Computed values

HfO2 (hafnia) (#29), H–La defect pair (H_i–La_Hf), charge +1, spin 1/2, about C1 symmetry, nucleus: La with 8 O at 2.25 to 2.91 Å and 1 H at 2.87 Å, part of the defect, 2.3 Å from the atom with the most spin by PBEsol on HSE06 geometries (remark: a lower, rearranged state exists; the electron may be partly the host's own; the isotropic part lacks core polarization) → isotropic hyperfine constant a_iso of ¹³⁹La 58.4 MHz, axial component T of the ¹³⁹La A-tensor (A∥ = a_iso + 2T) 56.0 MHz
A-lanthana, Zr–F defect pair (Zr_La–F_O), charge -1, spin 1/2, on the O site with 6 La at a mean 2.73 Å, about C1 symmetry, nucleus: La with 7 O at 2.40 to 3.01 Å, 3.74 Å from the atom with the most spin by PBEsol on HSE06 geometries (remark: the cell is far too small for this state; the isotropic part lacks core polarization) → isotropic hyperfine constant a_iso of ¹³⁹La 18.2 MHz, axial component T of the ¹³⁹La A-tensor (A∥ = a_iso + 2T) 8.31 MHz
HfZrO4 (Pc), La on Zr's site next to W on Hf's site, polar orthorhombic phase, Hf and Zr in alternate (001) planes, charge -3, spin 1, about C1 symmetry, nucleus: La with 8 O at 2.22 to 2.65 Å, part of the defect, 3.66 Å from the atom with the most spin by PBEsol on HSE06 geometries (remark: hardly checked against measurements for such a metal; the isotropic part lacks core polarization) → isotropic hyperfine constant a_iso of ¹³⁹La 5.11 MHz, axial component T of the ¹³⁹La A-tensor (A∥ = a_iso + 2T) 0.56 MHz
zircon-type hafnium silicate, H–La defect pair (H_i–La_Hf), charge +2, spin 1, about C1 symmetry, nucleus: La with 8 O at 2.33 to 2.47 Å and 1 H at 2.65 Å, part of the defect, 4.78 Å from the atom with the most spin by PBEsol on HSE06 geometries (remark: the defect's images may have set the spin's place; the isotropic part lacks core polarization) → isotropic hyperfine constant a_iso of ¹³⁹La 19.5 MHz, axial component T of the ¹³⁹La A-tensor (A∥ = a_iso + 2T) -5.96 MHz